{"formula": "Ba2SrLu4O9", "sg": "R32, #155", "case": "under 20 GPa", "xc": "PBEsol", "cell volume per atom [A^3/atom]": 13.8}
{"formula": "Co6CdCu2Si3", "sg": "Cmmm, #65", "xc": "r2SCAN", "remark": "doubtful: a missing or small moment may come from starting with too little spin, or none", "E_f [eV per atom]": -0.09}